Computed values

r2SCAN+rVV10 predicts that W₂Se₃Te (P3m1) has a lattice constant a of 3.356 Å, a lattice constant c of 13.42 Å, a density of 9.289 g/cm³, a mean distance to the nearest neighbour of 2.566 Å, a shortest distance from Te to its first shell of neighbours of 2.703 Å and a longest distance from Te to its first shell of neighbours of 2.703 Å.